## Na6CrFeSi2C2O14 (space group Pm, No. 6)
hybrid DFT (HSE06) results
remark: not the ground state; doubtful: it includes the strain energy of another functional's geometry
ΔH_mix relative to Na3CrSiCO7 (P21/m) and Na3FeSiCO7 (P21/m): 0.635 meV/atom